First-principles data

With r²SCAN, we obtain for tetragonal ZrNb (space group P4/nmm) a 450 nm reflectance of 53 %, a 550 nm reflectance of 55 %, a 633 nm reflectance of 63 % and a 650 nm reflectance of 64 %.
With r²SCAN, we obtain for hexagonal BaNi2Ga (space group P6_3/mmc) a 450 nm reflectance of 48 %, a 550 nm reflectance of 48 %, a 633 nm reflectance of 50 % and a 650 nm reflectance of 51 %.